Calculated properties

When the point defect Sb(Mn) in theta-MnN (space group I4/mmm, no. 139) (1/16 substitution) is calculated with r2SCAN+rVV10, the substitution energy is 3.94 eV.
We ran r2SCAN on the point defect V(Sc)⁰ in hexagonal Al3IrRu2Sc3 (space group P-62m, no. 189) (supercell of 27 atoms) and found that its density of electronic states g(E) within roughly 0.4 eV on either side of the Fermi level is 0.556 states/eV per atom.
When the (110) surface plane of tetragonal GaNi2Sc3 (space group P4/mmm, no. 123) (6.7 Å thick film) is calculated with LDA, the density of electronic states g(E) within roughly 0.2 eV on either side of the Fermi level is 0.728 states/eV per atom.
When hexagonal PdScSi (space group P-6m2, no. 187) is calculated with PBEsol, the E_f is -1.00 eV atom⁻¹.